Q: What does SevenNet-l3i5 (machine-learned potential) give for CsKRbBiF6 (space group R3) (remark: doubtful: the cell and its end members may not have kept one structure)?
A: The mixing energy relative to CsRb2BiF6 and CsK2BiF6 in the R3 structure is -6.521 meV atom⁻¹.